Simulation summary

Q: What does HSE06 give for the Ga_{Pb} defect in orthorhombic lead zirconium oxide [#74] (1 in every 8 substituted) (remark: doubtful: differences from other cells or methods may come from unequal k-meshes, smearings or other settings)?
A: The highest spin magnetic moment among all atomic sites is 0.174 μ_B.

Q: What does HSEsol give for the monoclinic ReTl₂Cl₂Br₄(0 0 1) surface [#12] (5.9 Å thick film) (remark: not the ground state)?
A: The highest spin magnetic moment among all atomic sites is 2.596 μ_B.

Task: estimate the TASK result for the rhombohedral HNiOCl(0 1 0) surface [#160] (9.7 Å thick film).
Answer: highest spin magnetic moment among all atomic sites 1.661 μ_B

Q: What does AM05 give for a neutral Zn vacancy (site 2 of 6) in MgZn6Se5Te2 [R3m] (42-atom cell)?
A: The highest spin magnetic moment among all atomic sites is 0.001 μ_B.